{"formula": "Sn3S5Se", "sg": "Cm", "xc": "HSE06+D3", "remark": "doubtful", "hole effective mass (harmonic mean over directions) [m0]": 0.592}
{"formula": "Sr6SiGeN6", "sg": "R3", "xc": "DFT-r2SCAN", "hole effective mass (harmonic mean over directions) [m0]": 0.834, "energy relative to the composition-weighted average of Sr3GeN3 and Sr3SiN3 in their R-3 forms [meV/atom]": -7.013}
{"formula": "CdSnWO6", "sg": "P42nm", "xc": "DFT-r2SCAN", "hole effective mass (harmonic mean over directions) [m0]": 2.045}
{"formula": "AsPSe3", "sg": "C2/m", "xc": "r²SCAN+D3(BJ)", "hole effective mass (harmonic mean over directions) [m0]": 0.504}